According to r²SCAN, Ti3Pd4 (R-3) has a colour CIELAB (L*) of 76, a colour CIELAB (a*) of -2, a colour CIELAB (b*) of 4 and a colour CIELAB (C*) of 5.
According to r²SCAN, La3YN4 (P2/c) has a mean electron mass of 0.36 m_e.
According to HSE, RbCo(SO4)2 (C2/m) has a theoretical band gap of 2.49 eV.
At the r²SCAN level, YPd2Ag (Fm-3m) shows a reflectance (450 nm) of 39 %, a reflectance (550 nm) of 36 %, a reflectance (633 nm) of 39 % and a reflectance (650 nm) of 39 %.
At the r²SCAN level, Cs2MnFe(CN)6 (cesium manganese ferrocyanide) (Fm-3m) shows a net moment of 0.31 μB/atom.
According to r²SCAN, La2IrPtZn (P4/nmm) has a unscreened plasma energy of free electrons of 3.28 eV, a least unscreened plasma energy over polarisations of 1.94 eV, a lowest plasmon of 11.56 eV, a sunlight absorbed by an opaque piece of 44 %, a daylight through a 10 nm film of 24 % and a width of hyperbolic range of 0.00 eV.
According to r²SCAN, Ba6Mg7 (R-3m) (remark: metallic, and in good metals electrons carry most of the heat) has a bulk over shear modulus of 1.96, a longitudinal sound speed of 2.91 km/s, a transverse sound speed of 1.60 km/s, a mean sound speed of 1.78 km/s, a Debye temperature of 157 K and a minimum lattice thermal conductivity of 0.30 W/(m K).
At the r²SCAN level, Rb2Zn2F7 (Cmmm) shows an electrons per atom (filled shells, Rb 4p) of 6.0, a band centre from the Fermi level (filled shells, Rb 4p) of -7.78 eV, an electrons per atom (filled shells, Zn 3d) of 9.8, a band centre from the Fermi level (filled shells, Zn 3d) of -4.34 eV, an electrons per atom (filled shells, F 2p) of 5.7 and a band centre from the Fermi level (filled shells, F 2p) of -2.17 eV.
According to r²SCAN+U+rVV10, V3OF11 (P21) has an energy above hull of 5 meV/atom and a density of 3.43 g/cm³.
According to r²SCAN, Sc2MgCBi (P4/mmm) has a mean Bader charge (Sc) of 1.54 e, a mean Bader charge (Mg) of 1.60 e, a mean Bader charge (C) of -2.61 e and a mean Bader charge (Bi) of -2.06 e.
At the r²SCAN level, TiNi2Cu (I4/mmm) shows a width of hyperbolic range of 0.03 eV and a mean interband ε2 from 800 to 2500 nm of 22.
According to r²SCAN, Gd6BiO12 (R-3) has a log moment slope with log volume of 0.07 and a hydrostatic bulk modulus of 147 GPa.